Simulation summary

Crystal; Case; Method; Remark; Energy change on moving the solute from a substitutional site in bulk Al to the free-surface site where cleavage leaves it [eV]
nickel at the Σ3 (111)[1-10] symmetric tilt grain boundary in fcc aluminum; solute concentration at the boundary of 1 atom/0.83 nm²; DFT (r2SCAN); "not checked against measurements; may depend on the cell's size"; 0.29